Simulation summary

Formula, Space group, Case, Theory, Remark, Result
"H loss from cyclo[CCH2CH2CHCHCH2CH2CH]* to the surface, giving cyclo[CCCH2CH2CHCHCH2CH2]* + H*, on Ir(100)", -, -, harmonic transition-state theory on optB88-vdW//rev-vdW-DF2, the same calculation in rev-vdW-DF2 missed its lab check on barriers, "log10 k_f(200 °C) in s⁻¹ 12.2; log10 k_f(300 °C) in s⁻¹ 12.4; log10 k_f(400 °C) in s⁻¹ 12.5; log10 of the site-normalized backward rate constant in s⁻¹ at unit coverages, 300 °C 5.3"
a-In–Ga–Zn–O with cation ratio In:Ga:Zn = 1:4:1, -, "Ga atom (bonded to 5 O; 2.53 Å from the defect) at interstitial H (charge +1; as a hydroxyl; nearest metals Ga at 2.5 Å, Ga at 2.6 Å, Ga at 2.6 Å, Ga at 3.1 Å and Ga at 3.2 Å)", LAK on r2SCAN geometries, such values missed their lab check; a learned potential made the glass, C_Q (e²qQ/h) of ⁷¹Ga 15.0 MHz
orthorhombic dimolybdenum carbide, "Pbcn, No. 60", "Fe interstitial migration, axes a < c < b", RPBE on r2SCAN geometries, -, "m_Fe, lowest-energy state 1.06 μ_B"
reaction NH3* + Cl* → NH2* + HCl* on Rh(211) precovered with 5.6 Cl per nm², -, 1.07 nm² cell, RPBE//rev-vdW-DF2, not checked against measurements, Δ_rE for separately adsorbed species 1.15 eV
nucleophilic cleavage by F⁻ of the Si–N bond in the Si(NH2)2(OH)-NH2 cluster model of Si3N4 in aqueous media, -, "3 further explicit waters, etchant at 1 mol/L, associative path", PBE0-D3(BJ)/SMD//B3LYP-D4, "this method missed its lab check; in ωB97M-V/SMD it lies below a neighboring minimum, so is no barrier from that side", free energy of the third activated complex (H transfer) relative to the sum of the individual reactant free energies at 25 °C 29.3 kJ mol⁻¹; ΔG(isolated reactants → Si–N cleavage TS4) at 25 °C 30.6 kJ mol⁻¹
reaction AlH3(N(CH3)3)* → AlH2(N(CH3)3)* + H* on Al-terminated Al3Ti(110) precovered with 15.0 F per nm², -, 1.4 nm² cell, r2SCAN+rVV10//rev-vdW-DF2, "the same calculation in rev-vdW-DF2 missed its lab check on clean surfaces' barriers; the layer has a lower arrangement that the search missed; the barrier may be far too high, as the path may not begin at the reactant's lowest pose; the surface itself rearranges; counts from the reactant's rearranged layer; the top may be too high, as its layer is in a higher form than the reactant's; may include a further rebuilding of the surface; any barrier to entering the layer is left out", E_TS − E(gas-phase reactant) 0.24 eV
the gas-phase reaction Ir(iPr-amd)(chd) + NH3 → Ir(NH2)(chd) + HiPr-amd, -, "chd: 1,3-cyclohexadiene, iPr-amd: N,N'-diisopropylacetamidinato", transition-state theory on ωB97M-V, not checked against measurements; the saddle lies below the separated products; the barrier from the reactants' complex may be much higher, log10 of the pseudo-first-order rate constant in s⁻¹ at 100 Pa of co-reactant and 200 °C -1.7; log10 of the pseudo-first-order rate constant in s⁻¹ at 100 Pa of co-reactant and 300 °C -1.1; log10 of the pseudo-first-order rate constant in s⁻¹ at 100 Pa of co-reactant and 400 °C -0.6
"hydroxylated α-Al2O3(0001), with 15.3 bridging OH per nm²", -, "band of the antisymmetric deformation of CH3 bonded to Si (mixed with the antisymmetric deformation of CH3 bonded to N; 4 modes per cell) at the reacting site before the step O-H* + O-SiMe2(NMe2)* → (O)2SiMe2* + HNMe2 (earlier: SiMe2(NMe2)2 binds at O-H and loses NMe2 as HNMe2), 1.4 nm² cell", PBEsol, not checked against measurements, out-of-plane IR intensity per cell 0.1 km/mol